Calculated properties

HSE06 on r²SCAN geometries predicts that an O atom (bonded to 2 In and 2 Zn; 3.28 Å from the defect) at an O vacancy with one H 2.1 Å away (charge -1; as H on metal; the missing O was bonded to 2 In and 2 Zn; the metals nearest to the vacant site are Zn at 1.7 Å, In at 2.0 Å, Zn at 2.3 Å, In at 2.6 Å and Zn at 2.6 Å) in non-crystalline In-Zn oxide of metal composition In:Zn = 1:3 (remark: such values missed their lab check; a learned potential made the glass; it may ionize in a larger cell; metals trap two of the electrons, and in HSE06 such forms are almost never as stable as charge +1) has a NQCC C_Q for ¹⁷O of 3.10 MHz.

rev-vdW-DF2 predicts that the band of the antisymmetric Mo-O stretch of O bonded to three Mo (the lower in wavenumber of 2 such; one mode per cell) at the reacting site after the step OMe* → O* + CH3* (earlier: OMe is adsorbed alone) on bare Mo(110) (1.1 nm² cell) (remark: such values missed their lab check in r2SCAN+rVV10; the product may have lower forms) has a wave number (harmonic) of 343 cm⁻¹.

PBEsol ΔSCF on r²SCAN+rVV10 geometries predicts that a Si atom (bonded to 3 H and N, and to N of the surface) of intact adsorbed trisilylamine on bare cubic TaN(100), distorted (coverage 0.65 per nm²) (remark: its lab check passed, but had no case like this; the thin slab distorts; the surface is metastable, as it has a lower form; the slab is probably too thin, so it may be 0.4 eV off; at best metastable, as a reacted form is lower; a bond of the surface opens) has a BE(Si 2p3/2) relative to the Fermi edge with single-line experimental calibration of 101.76 eV.

DFT-HSE06 predicts that a nearest-neighbor Hf_{Al}–H_{i} pair in w-aluminium nitride (charge -1, spin 1/2, about C1 symmetry, nucleus: Al with 4 N at 1.88 to 1.95 Å, 3.01 Å from the atom with the most spin) (remark: the isotropic part lacks core polarization) has a ²⁷Al isotropic hyperfine coupling constant of 1.61 MHz and a ²⁷Al anisotropic hyperfine constant b (A∥ = a + 2b) of 9.08 MHz.

rev-vdW-DF2 gives P (elemental phosphorus) in Cmce (A17 structure with a shortest and b longest, pulled along [001], remaining stresses zero) a true tensile stress σ at ε = 1% of 0.45 GPa, a true tensile stress σ at ε = 2.5% of 1.04 GPa, a true tensile stress σ at ε = 5% of 2.03 GPa, a true tensile stress σ at ε = 7.5% of 2.99 GPa, a true tensile stress σ at ε = 10% of 3.89 GPa and a true tensile stress σ at ε = 12.5% of 4.67 GPa.

r²SCAN on r²SCAN+rVV10 geometries predicts that a C atom (bonded to H and 2 C) of intact adsorbed hexafluoroacetylacetone (enol) on clean (101)-oriented anatase-type TiO2 surface (surface coverage 0.86 nm⁻²) (remark: at best metastable, as a reacted form is lower) has a Bader charge on C in the ground state of 0.19 e, a Bader charge on C in the core-hole state, including the charge of the hole of -1.19 e and an adsorbate Bader electron gain in the core-hole state (overstates charge transfer) of 0.26.

LAK on r²SCAN geometries predicts that an O atom (bonded to 1 In and 3 Zn; 3.69 Å from the defect) at two interstitial H from a split H2 (charge 0; as one H on metal and a hydroxyl; the metals nearest to either H are Zn at 1.6 Å, Zn at 2.4 Å, Zn at 2.5 Å, In at 2.6 Å and In at 2.7 Å) in non-crystalline In-Zn oxide of metal composition In:Zn = 1:5 (remark: such values missed their lab check; a learned potential made the glass; includes a lasting rearrangement of the glass) has a NQCC C_Q for ¹⁷O of 3.98 MHz.

CCSD(T)//ωB97X-D3(BJ) gives the gas-phase dissociative electron attachment e⁻ + MoOCl(OiPr) → MoCl(OiPr)⁻ + O (remark: not checked against measurements; a large triples correction) a thermochemical reaction threshold ΔE(0 K) of 5.36 eV.